{"compound": "L12 NbRu3", "system": "uniaxial strain ∥ [001]: +2%, transverse dimensions constant", "method": "SCAN+rVV10", "DOS near E_F (about ±0.2 eV) [states/eV per atom]": 1.032, "mean magnitude of the group velocity on the Fermi surface [10⁵ m/s]": 5.056, "strain-induced change in total energy [meV per atom]": 7.819, "uniaxial stress (tension positive) [GPa]": 8.675}
{"compound": "Ta10CoRh", "space_group": "I4/mmm", "method": "r²SCAN", "cell volume per atom [Å3/atom]": 17}
{"compound": "CaMgSe2", "space_group": "R-3m", "method": "AM05", "cell volume per atom [Å3/atom]": 23}
{"compound": "Hf4CoPd", "space_group": "P4/mmm", "method": "MACE-MPA-0 (machine-learned potential)", "cell volume per atom [Å3/atom]": 19}